DFT results

hexagonal molybdenum phosphide [P-6m2], freestanding 0.49-nm-thick (11-20)-oriented thin film, number of atomic layers N = 3 | RPBE on rescaled r²SCAN geometries | g(EF), electronic density of states per atom at the Fermi level 0.340 states/(eV atom)
cubic molybdenum [Im-3m], O atoms dispersed at random in the lattice interstices, c = 3.0/100 per lattice site | r²SCAN on PBEsol geometries | g(EF), electronic density of states per atom at the Fermi level 0.58 states/(eV atom)
cubic rhodium [Fm-3m], H atoms dispersed at random in the lattice interstices, c = 5.8/100 per lattice site | LDA on PBEsol geometries | g(EF), electronic density of states per atom at the Fermi level 1.2 states/(eV atom)
cubic ruthenium aluminide [Pm-3m], free-standing [100] nanowire (d = 0.58 nm), Al3Ru3 per period, 6 atoms in total | RPBE on rescaled r²SCAN geometries | g(EF), electronic density of states per atom at the Fermi level 1.04 states/(eV atom)
CoSi2 [Fm-3m], free-standing 1.84 nm thick (111) film, 18 atomic layers, both faces Si-terminated and cut 0.77 Å above the next Co layer, with 8.2 H atoms/nm² adsorbed in an ordered layer on the top face | PBEsol on rescaled r²SCAN geometries | density of states at the Fermi energy per conductor atom 0.392 states/(eV atom)
cubic rhodium aluminide [Pm-3m], freestanding 0.63-nm-thick (110)-oriented thin film, slab of 3 atomic layers, ordered N adlayer (8 atoms/nm²) on the top surface | RPBE on rescaled r²SCAN geometries (remark: functionals differ widely on its moments) | density of states at the Fermi energy per conductor atom 0.681 states/(eV atom)
tetragonal niobium arsenide [I41md], free-standing [100] nanowire (d = 0.81 nm), Nb5As5 per period, 10 atoms in total | PBEsol + non-self-consistent spin-orbit coupling on rescaled r²SCAN geometries | g(EF), electronic density of states per atom at the Fermi level 0.246 states/(eV atom)
cubic copper [Fm-3m], free-standing [100] nanowire (d = 0.45 nm), 5 atoms per unit cell | RPBE on rescaled r²SCAN geometries | g(EF), electronic density of states per atom at the Fermi level 0.316 states/(eV atom)
TiSi2 [Cmcm], randomly placed interstitial O atoms, 6.1 per 100 lattice sites | LDA on PBEsol geometries | g(EF), electronic density of states per atom at the Fermi level 0.35 states/(eV atom)
IrAl [Pm-3m], randomly placed Cl atoms on Ir sites, 2.8 per 100 lattice sites, or 6% of the Ir sites | r²SCAN on PBEsol geometries (remark: many defects may have changed form on relaxing) | g(EF), electronic density of states per atom at the Fermi level 0.15 states/(eV atom)
orthorhombic Ru2Si [Pnma], freestanding 0.62-nm-thick (001)-oriented thin film, 10 atomic layers, Si termination top and bottom, bulk-truncated d12(Si–Ru) = 0.24 Å | DFT (r2SCAN) | g(EF), electronic density of states per atom at the Fermi level 0.593 states/(eV atom)
cubic Mo3Al [Pm-3n], atomic site-swapping disorder, long-range atomic order 0.00, ordered limit 1, random limit 0 | DFT-PBEsol | g(EF), electronic density of states per atom at the Fermi level 0.69 states/(eV atom) | ΔE per atom with respect to the ideal crystal 0.263 eV atom⁻¹
amorphous Al3Ni, melt-quenched | DFT-PBEsol (remark: not fully relaxed; a learned potential made the glass) | electronic DOS N(εF) per atom 0.35 states/(eV atom) | energy above the Pnma crystal 0.137 eV/atom
cubic scandium trialuminide [Pm-3m], freestanding 0.94-nm-thick (111)-oriented thin film, number of atomic layers N = 4 | RPBE on rescaled r²SCAN geometries | g(EF), electronic density of states per atom at the Fermi level 0.613 states/(eV atom)
Pt [Fm-3m], free-standing 2.26 nm thick (111) film, 10 atomic layers | PBEsol + non-self-consistent spin-orbit coupling | g(EF), electronic density of states per atom at the Fermi level 1.85 states/(eV atom)
Os [P63/mmc], free-standing 1.1 nm thick (11-20) film, 8 atomic layers | RPBE on rescaled r²SCAN geometries (remark: the relaxation wasn't fully converged; functionals differ widely on its moments) | g(EF), electronic density of states per atom at the Fermi level 1.20 states/(eV atom)
cubic tungsten [Im-3m], Al randomly substituted for W, c = 12.0/100 per lattice site | DFT-PBEsol | g(EF), electronic density of states per atom at the Fermi level 0.48 states/(eV atom)
NiSi2 [Fm-3m], randomly placed interstitial C atoms, 2.9 per 100 lattice sites | r²SCAN on PBEsol geometries (remark: many defects may have changed form on relaxing) | g(EF), electronic density of states per atom at the Fermi level 0.25 states/(eV atom)
Ru [P63/mmc], free-standing 0.95 nm thick (11-20) film, 7 atomic layers | PBEsol on rescaled r²SCAN geometries (remark: functionals differ widely on its moments) | g(EF), electronic density of states per atom at the Fermi level 1.42 states/(eV atom)
orthorhombic titanium monosilicide [Pnma], free-standing [001] nanowire (d = 0.48 nm), Ti3Si3 per period, 6 atoms in total | PBEsol on rescaled r²SCAN geometries (remark: partly reconstructed from the ideal cut; functionals differ widely on its moments) | g(EF), electronic density of states per atom at the Fermi level 0.750 states/(eV atom)
trigonal Ni2Al3 [P-3m1], O atoms dispersed at random in the lattice interstices, 3.0 per 100 host sites, initial site from a DFT search | LDA on PBEsol geometries (remark: the interstitials may not be on their most stable site; many interstitials left their starting site) | g(EF), electronic density of states per atom at the Fermi level 0.27 states/(eV atom)
cubic iridium [Fm-3m], freestanding 0.68-nm-thick (110)-oriented thin film, slab of 5 atomic layers, ordered Cl adlayer (9.5 atoms/nm²) on the top surface | PBEsol + non-self-consistent spin-orbit coupling on rescaled r²SCAN geometries (remark: functionals differ widely on its moments) | density of states at the Fermi energy per conductor atom 1.45 states/(eV atom)
PtAl [P213], free-standing 1.71 nm thick (100) film, 14 atomic layers, both faces Al/Pt-terminated and cut 0.92 Å above the next Al/Pt layer | PBEsol + non-self-consistent spin-orbit coupling on rescaled r²SCAN geometries | g(EF), electronic density of states per atom at the Fermi level 0.171 states/(eV atom)
cubic cobalt monosilicide [P213], C randomly substituted for Si, 6.2 defects per 100 lattice sites, i.e. 12% of the Si sublattice | LDA on PBEsol geometries | g(EF), electronic density of states per atom at the Fermi level 0.24 states/(eV atom)
orthorhombic nickel monosilicide [Pnma], freestanding 1.84-nm-thick (010)-oriented thin film, slab of 11 atomic layers, ordered O adlayer (3.5 atoms/nm²) on the top surface | DFT (r2SCAN) | density of states at the Fermi energy per conductor atom 0.302 states/(eV atom)
cubic titanium nitride [Fm-3m], freestanding 0.64-nm-thick (100)-oriented thin film, slab of 3 atomic layers, ordered Cl adlayer (5.6 atoms/nm²) on the top surface | PBEsol on rescaled r²SCAN geometries | density of states at the Fermi energy per conductor atom 0.321 states/(eV atom)
cubic rhodium silicide [P213], free-standing [100] nanowire (d = 1.15 nm), Rh19Si19 per period, 38 atoms in total | RPBE on rescaled r²SCAN geometries | g(EF), electronic density of states per atom at the Fermi level 0.487 states/(eV atom)
tetragonal Ru2Al3 [I4/mmm], Al randomly substituted for Ru, 6.0 defects per 100 lattice sites, i.e. 15% of the Ru sublattice | DFT-PBEsol | g(EF), electronic density of states per atom at the Fermi level 0.30 states/(eV atom)
tetragonal titanium aluminide [P4/mmm], Ti randomly substituted for Al, 5.9 defects per 100 lattice sites, i.e. 12% of the Al sublattice | r²SCAN on PBEsol geometries | g(EF), electronic density of states per atom at the Fermi level 0.87 states/(eV atom)
Mo2N [I41/amd], free-standing 0.79 nm thick (001) film, 12 atomic layers | DFT (r2SCAN) | g(EF), electronic density of states per atom at the Fermi level 0.458 states/(eV atom)
cubic tantalum [Im-3m], freestanding 0.23-nm-thick (110)-oriented thin film, thickness of 1 atomic plane | DFT (r2SCAN) | g(EF), electronic density of states per atom at the Fermi level 1.66 states/(eV atom)
ZrAl in the amorphous state, melt-quench model | LDA on PBEsol geometries (remark: a learned potential made the glass) | electronic DOS N(εF) per atom 0.78 states/(eV atom) | energy above the Cmcm crystal 0.182 eV/atom